Simulation summary

Formula & Case & Theory & Remark & Result \\
\hline
Ir(111) (clean surface) & Cl atom (bonded to Hf) of intact adsorbed HfCl4, coverage = 0.98/nm2 & PBEsol ΔSCF on r2SCAN+rVV10 geometries & its lab check passed, but had no case like this; a charge-transfer final state, so the main line may lie higher & chlorine 2p3/2 electron binding energy below the Fermi level after calibration against a single experimental peak 198.22 eV \\
silicon (100) surface in the 2×1 reconstruction with one hydrogen atom bonded to each dimer atom & Cl atom (bonded to Al; one of 3 alike) of intact adsorbed AlCl3, coverage = 0.85/nm2 & HSE06 ΔSCF on r2SCAN+rVV10 geometries & its lab check passed, but had no case like this & Cl 2p3/2 BE (vs. E$_{vac}$ of the adsorbate-free surface, one-point calibration to experiment) 203.89 eV \\
amorphous SiO$_{2}$ surface with F at an areal density of 4.1 atoms/nm² & Cl atom (bonded to Si of the surface) of reacted BCl3 (split into BCl2 (on O) and Cl (on Si)), coverage = 0.69/nm2 & HSE06 ΔSCF on r2SCAN+rVV10 geometries & its lab check passed, but had no case like this; one small patch, and a learned potential made the glass; the surface is metastable, as it has a lower form; other products may be lower & Cl 2p3/2 BE (vs. E$_{vac}$ of the adsorbate-free surface, one-point calibration to experiment) 206.05 eV \\
Co(0001) (clean surface) & Cl atom (in Cl2Si; bonded to Si) of reacted SiHCl3 (split into Cl2Si (on Co), H (on Co) and Cl (on Co)), coverage = 1.19/nm2 & PBEsol ΔSCF on r2SCAN+rVV10 geometries & its lab check passed, but had no case like this; other products may be lower & chlorine 2p3/2 electron binding energy below the Fermi level after calibration against a single experimental peak 198.91 eV \\
hydroxyl-terminated beta-Ga$_{2}$O$_{3}$ (010) surface carrying 5.8 OH/nm² at terminal sites and 5.8 OH/nm² at bridging sites & Cl atom (in ClMoO2; bonded to Mo) of the adsorbed product of the step O-H* + MoO2Cl2 → O-MoO2Cl* + HCl, coverage = 0.73/nm2 & r2SCAN ΔSCF on r2SCAN+rVV10 geometries & its lab check passed, but had no case like this; the product may have lower forms & Cl 2p3/2 BE (vs. E$_{vac}$ of the adsorbate-free surface, one-point calibration to experiment) 204.15 eV \\
Ru(0001) with a quarter monolayer of atomic oxygen adsorbed at hcp hollows in a (2×2) arrangement & Cl atom (in Cl2Si; bonded to Si) of reacted SiCl4 (split into Cl2Si (on O and Ru) and 2 × Cl (on Ru)), coverage = 0.99/nm2 & r2SCAN ΔSCF on r2SCAN+rVV10 geometries & its lab check passed, but had no case like this; other products may be lower & chlorine 2p3/2 electron binding energy below the Fermi level after calibration against a single experimental peak 198.93 eV \\
clean α-Al$_{2}$O$_{3}$(0001) & Cl atom (in Cl4Mo; bonded to Mo, and to Al of the surface; Cl-Mo 2.55 Å, Cl-surface Al 2.23 Å) of the adsorbed product of the step MoCl5 → MoCl4* + Cl*, coverage = 0.73/nm2 & r2SCAN ΔSCF on r2SCAN+rVV10 geometries & its lab check passed, but had no case like this; the product may have lower forms & Cl 2p3/2 BE (vs. E$_{vac}$ of the adsorbate-free surface, one-point calibration to experiment) 204.66 eV \\
Mo(110) with half a monolayer of O adsorbed at three-fold hollows in a (2×1) pattern & Cl atom (in BCl2; bonded to B, and to Mo of the surface) of reacted BCl3 (split into BCl2 (on Mo and O) and Cl (on Mo)), coverage = 0.89/nm2 & PBEsol ΔSCF on r2SCAN+rVV10 geometries & its lab check passed, but had no case like this; other products may be lower & chlorine 2p3/2 electron binding energy below the Fermi level after calibration against a single experimental peak 200.17 eV \\
surface-hydroxylated m-ZrO$_{2}$($\bar{1}$11) (4.5 OH_br/nm²) & Cl atom (in Cl2HHfO; bonded to Hf, and to Zr of the surface) of the adsorbed product of the step O-HfCl3* + H2O → O-HfCl2(OH)* + HCl (earlier: HfCl4 binds at O-H and loses Cl as HCl), coverage = 0.75/nm2 & PBEsol ΔSCF on r2SCAN+rVV10 geometries & its lab check passed, but had no case like this; the product may have lower forms & Cl 2p3/2 BE (vs. E$_{vac}$ of the adsorbate-free surface, one-point calibration to experiment) 203.57 eV \\
hydroxyl-covered monoclinic HfO$_{2}$($\bar{1}$11) with OH densities of 2.3 nm⁻² (terminal) and 2.3 nm⁻² (bridging) & Cl atom (bonded to Zr) of intact adsorbed ZrCl4, coverage = 0.76/nm2 & PBEsol ΔSCF on r2SCAN+rVV10 geometries & its lab check passed, but had no case like this; at best metastable, as a reacted form is lower; a bond of the surface opens & Cl 2p3/2 BE (vs. E$_{vac}$ of the adsorbate-free surface, one-point calibration to experiment) 203.39 eV \\
Al(111) (clean surface) & Cl atom (bonded to Al of the surface) of the adsorbed product of the step MoOCl4 → MoOCl3* + Cl*, coverage = 0.91/nm2 & RPBE ΔSCF on r2SCAN+rVV10 geometries & its lab check passed, but had no case like this; the product may have lower forms & chlorine 2p3/2 electron binding energy below the Fermi level after calibration against a single experimental peak 197.98 eV \\
(0001)-oriented β-Si$_{3}$N$_{4}$ with surface concentrations of 6.0 × 10¹⁴ OH/cm² and 6.0 × 10¹⁴ NH/cm² & Cl atom (bonded to Hf; accepting an H bond from N, accepting an H bond from O; one of 4 alike) of intact adsorbed HfCl4, coverage = 0.67/nm2 & r2SCAN ΔSCF on r2SCAN+rVV10 geometries & its lab check passed, but had no case like this; the surface is metastable, as it has a lower form; a bond of the surface opens & Cl 2p3/2 BE (vs. E$_{vac}$ of the adsorbate-free surface, one-point calibration to experiment) 204.39 eV \\
AlN(10-10), with one OH on each top Al and one H on each top N & Cl atom (in ClMoO2; bonded to Mo) of the adsorbed product of the step O-H* + MoO2Cl2 → O-MoO2Cl* + HCl, coverage 1.08 per nm² & r2SCAN ΔSCF on r2SCAN+rVV10 geometries & its lab check passed, but had no case like this; the surface is metastable, as it has a lower form; the product may have lower forms & Cl 2p3/2 BE (vs. E$_{vac}$ of the adsorbate-free surface, one-point calibration to experiment) 203.93 eV \\
θ-TaN(0001), with a full layer of NH in the places of the next N & Cl atom (in Cl3Hf; bonded to Hf; accepting an H bond from N; one of 3 alike) of the adsorbed product of the step N-H* + HfCl4 → N-HfCl3* + HCl, coverage 1.12 per nm² & r2SCAN ΔSCF on r2SCAN+rVV10 geometries & its lab check passed, but had no case like this; an idealized termination; the slab is probably too thin, so it may be 0.4 eV off; the product may have lower forms & chlorine 2p3/2 electron binding energy below the Fermi level after calibration against a single experimental peak 197.96 eV \\
bare, unpassivated amorphous InGaZnO$_{4}$ & Cl atom (bonded to 2 Zn of the surface) of reacted HCl (split into Cl (on Zn) and H (on O)), coverage = 0.86/nm2 & r2SCAN ΔSCF on r2SCAN+rVV10 geometries & its lab check passed, but had no case like this; one small patch, and a learned potential made the glass; other products may be lower & Cl 2p3/2 BE (vs. E$_{vac}$ of the adsorbate-free surface, one-point calibration to experiment) 204.56 eV \\
bare NiAl(110) & Cl atom (bonded to 2 Al and Ni of the surface) of reacted SOCl2 (split into OS (on Al and Ni) and 2 × Cl (on Al and Ni)), coverage 1.08 per nm² & r2SCAN ΔSCF on r2SCAN+rVV10 geometries & its lab check passed, but had no case like this; other products may be lower & chlorine 2p3/2 electron binding energy below the Fermi level after calibration against a single experimental peak 198.77 eV \\
bare NiSi (010) substrate (Pnma axes, b < a, c) & Cl atom (bonded to Hf) of intact adsorbed HfCl4, coverage = 0.89/nm2 & RPBE ΔSCF on r2SCAN+rVV10 geometries & its lab check passed, but had no case like this; the thin slab distorts; the surface is metastable, as it has a lower form & chlorine 2p3/2 electron binding energy below the Fermi level after calibration against a single experimental peak 198.82 eV \\
Rh(111) (clean surface) & Cl atom (bonded to Al) of intact adsorbed AlCl3, coverage = 1.01/nm2 & PBEsol ΔSCF on r2SCAN+rVV10 geometries & its lab check passed, but had no case like this; at best metastable, as a reacted form is lower & chlorine 2p3/2 electron binding energy below the Fermi level after calibration against a single experimental peak 198.09 eV \\
bare W(110) & Cl atom (in Cl3Hf; bonded to Hf) of the adsorbed product of the step HfCl4 → HfCl3* + Cl*, coverage 0.88 per nm² & RPBE ΔSCF on r2SCAN+rVV10 geometries & its lab check passed, but had no case like this; the product may have lower forms; a charge-transfer final state, so the main line may lie higher & chlorine 2p3/2 electron binding energy below the Fermi level after calibration against a single experimental peak 198.82 eV \\
bare Cu(111) & Cl atom (in CCl2; bonded to C, and to Cu of the surface; one of 2 alike) of reacted CCl4 (split into CCl2 (on Cu) and 2 × Cl (on Cu)), coverage 1.14 per nm² & PBEsol ΔSCF on r2SCAN+rVV10 geometries & its lab check passed, but had no case like this; other products may be lower & chlorine 2p3/2 electron binding energy below the Fermi level after calibration against a single experimental peak 199.71 eV \\
bare C54-TiSi2(001) & Cl atom (bonded to Si; one of 2 alike) of intact adsorbed SiCl4, coverage 0.64 per nm² & PBEsol ΔSCF on r2SCAN+rVV10 geometries & its lab check passed, but had no case like this; the thin slab distorts; the surface is metastable, as it has a lower form; at best metastable, as a reacted form is lower; a charge-transfer final state, so the main line may lie higher & chlorine 2p3/2 electron binding energy below the Fermi level after calibration against a single experimental peak 200.89 eV \\
pristine TiN (100) facet & Cl atom (bonded to Ti of the surface) of reacted ClF3 (split into Cl (on Ti) and 3 × F (on Ti)), coverage = 0.86/nm2 & r2SCAN ΔSCF on r2SCAN+rVV10 geometries & its lab check passed, but had no case like this; other products may be lower & chlorine 2p3/2 electron binding energy below the Fermi level after calibration against a single experimental peak 197.94 eV \\
pristine CoSi$_{2}$(111) terminated by a complete Si–Co–Si triple layer & Cl atom (bonded to Si and Co of the surface; one of 2 alike) of reacted SiCl4 (split into Cl2Si (on Co) and 2 × Cl (on Co and Si)), coverage = 0.91/nm2 & RPBE ΔSCF on r2SCAN+rVV10 geometries & its lab check passed, but had no case like this; other products may be lower & chlorine 2p3/2 electron binding energy below the Fermi level after calibration against a single experimental peak 198.77 eV \\